LiCoP2O7 [C2], element: Li | the removal of an element (r²SCAN+U, with a rival that only a learned potential relaxed), in part estimated by learned potentials | energy above rivals with all the Li removed 141 meV per atom | energy above rivals once emptied of Li 141 meV per atom
Zr2IBr5 [Amm2] | r²SCAN+rVV10 | magnetic moment 0.00 μB/atom
H2Cl2O5 [P1] | PBE+D3 | volume 14.9 Å³/atom
CsRhSn4 [I4/mcm] | r²SCAN | bulk modulus 32 GPa